Simulation summary

fourth intermediate in the aqueous cleavage of the Si-N bond of Si(NH2)3-NHSiH3 (a cluster model of silicon nitride) by water (helped by H3PO4), 3 further explicit waters, etchant at 1 mol/L, associative path; at this point: adduct by B3LYP-D4/C-PCM → new bond–leaving group bond angle 91 °